First-principles data

| Formula | Space group | Method | Theoretical smallest direct gap [eV] |
|---|---|---|---|
| AsGa2O6P | R3m | vdW-DF2 | 2.300 |